| compound | space group | case | method | result |
|---|---|---|---|---|
| Cu1 Mn1 Zr2 | P4/mmm | - | PET-OMat-S (machine-learned potential) | shear modulus (Hill average) 35.61 GPa; Young's modulus (Hill average) 97.64 GPa; elastic constant C11 209.4 GPa; elastic constant C12 81.23 GPa; elastic constant C13 105.2 GPa; elastic constant C33 143.6 GPa |
| Ag1 In1 Pd1 Rh1 | F-43m | Li_Pd, 1 out of 8 | PBEsol | substitution energy -0.1 eV |
| ordered Cd0.75Hg0.25Se | Pmn2_1 | (010)-oriented surface, slab thickness = 14.9 Å | r²SCAN | electron affinity 4.8 eV |
| SrHOI | Pnma | (010) surface, 6.3 Å film | MACE-MPA-0 (machine-learned potential) | surface energy 0.5 J/m² |
| Bi1 In1 Te2 | R3m | Tl_In, 1 out of 7 | rMS-RPBEl | calculated widest gap near the Fermi level 0.526 eV; calculated gap between filled and empty levels 0.526 eV |
| Fe2Co2Al7 | C2/m | Pt substituting for Fe, 1 in 6 | r²SCAN | density of states within about 0.4 eV of the Fermi level 0.384 states/eV per atom; spin polarisation near the Fermi level -23.08 %; net spin moment of the cell 11.39 μB; largest spin moment on one atom 1.925 μB |
| ordered WS1.5Te0.5 | Cm | - | r²SCAN-L | electron effective mass 0.54 electron masses |
| Nb1 Ni8 Rh4 W3 | I4/mmm | - | r²SCAN | formation energy -0.1 eV per atom |